Calculated properties

[AM05] CaWO4 (I41/a), Mn substituting for W, 12.5% Mn: net spin magnetisation per cell = 1 μB, highest spin magnetic moment among all atomic sites = 0.767 μB
[rSCAN] lithium azide (R-3m), O_N (1-fold site), 1 of 24 replaced: net spin magnetisation per cell = 1 μB
[mBEEF] cubic perovskite BZO, Zn_Zr, 1 of 8 replaced (remark: doubtful: the moment doesn't fit the electron count, so bands are partly filled on this k-mesh): net spin magnetisation per cell = 1.784 μB, highest spin magnetic moment among all atomic sites = 0.196 μB
[GGA-PBEsol] In4P3Sb (Pmm2), neutral V_Sb, calculated in a cell of 32 atoms: net spin magnetisation per cell = 0.926 μB
[OFR2] Zn3Si3WO12 (R3), Li_Zn, 1 of 6 replaced: net spin magnetisation per cell = 1 μB, highest spin magnetic moment among all atomic sites = 0.590 μB
[GGA-PBEsol] InAl2NP2 (Imm2), neutral V_In, calculated in a cell of 30 atoms (remark: doubtful): net spin magnetisation per cell = 0.144 μB, highest spin magnetic moment among all atomic sites = 0.033 μB
[r2SCAN meta-GGA] Cu2HgSnS2Se2 (Fmm2), Cl_Se, 25% Cl substitution: net spin magnetisation per cell = 0.968 μB, highest spin magnetic moment among all atomic sites = 0.171 μB
[N12] Sr2ZnO2I2 (C2/m), S substituting for I, 1 in 12: net spin magnetisation per cell = 1.002 μB, highest spin magnetic moment among all atomic sites = 0.402 μB
[GGA-PBEsol] InGa2P3 (Pmn21), neutral Ga-on-P antisite (next to 1 Ga and 3 In), 24-atom cell (remark: doubtful): net spin magnetisation per cell = 0.207 μB, highest spin magnetic moment among all atomic sites = 0.023 μB
[r2SCAN+D3(BJ)] MnCoO4 (C2/m), Tc_Mn, 1 of 6 replaced: net spin magnetisation per cell = 18 μB, highest spin magnetic moment among all atomic sites = 2.661 μB
[PBEsol+SOC] elpasolite Rb2NaCuF6, Cd_Cu, 1 of 4 replaced (remark: doubtful: the moment doesn't fit the electron count, so bands are partly filled on this k-mesh): net spin magnetisation per cell = 5.824 μB, highest spin magnetic moment among all atomic sites = 1.000 μB, maximum absolute m_orb over all atomic sites = 0.092 μB
[r2SCAN meta-GGA] Mg2FeTaO6 (R3), Cl_O (site 1 of 2), 2.38% Cl substitution (remark: not the ground state): net spin magnetisation per cell = 34 μB, highest spin magnetic moment among all atomic sites = 3.978 μB